Computed values

Within HSE06, vanadium at the Al position in sapphire (aluminium oxide) (charge 0, spin 1, about C3 symmetry, nucleus: Al with 6 O at 1.85 to 1.99 Å, 2.69 Å from the atom with the most spin) (remark: the isotropic part lacks core polarization) is found to have an isotropic ²⁷Al HFCC of -0.96 MHz and a b(²⁷Al) = (A∥ − A_iso)/2 of 0.85 MHz.